amorphous oxide of In and Zn in the atomic ratio 1:3, O atom (bonded to 4 Zn; 1.93 Å from the defect) at interstitial H (charge +1; as a hydroxyl; nearest metals Zn at 2.5 Å, Zn at 2.5 Å, Zn at 2.6 Å, Zn at 2.6 Å and Zn at 2.6 Å) by r²SCAN (remark: such values missed their lab check; a learned potential made the glass; includes a lasting rearrangement of the glass) -> ¹⁷O quadrupole coupling constant (C_Q) 2.79 MHz, asymmetry parameter η of the electric field gradient tensor 0.10
H-covered Si(001)-2×1, reaction H* + H* → H2(g) (recombinative desorption; both atoms leave one Si atom) with both atoms from the first of two neighbouring top atoms that aren't dimerised (SiH-H and GeH-H), 2.36 nm² cell by r2SCAN+rVV10 (remark: not checked against measurements; includes a rearrangement after desorption) -> product desorption energy -0.22 eV
amorphous 1:1:2 indium-gallium-zinc oxide, Zn atom (bonded to 5 O at 1.92 to 2.44 Å), defect-free, melt-quenched sample 2 by r2SCAN with semicore states (remark: such values missed their lab check; a learned potential made the glass) -> ⁶⁷Zn quadrupolar coupling constant C_Q 21.9 MHz
Mo3Al [#223], Ru replacing Al (Ru_Al) by r²SCAN -> defect relaxation volume (216-site supercell) 1.2 Å³, separation between the defect atom and its nearest Mo neighbour 2.76 angstrom, net atomic charge of the Ru defect atom from Bader analysis -0.90 e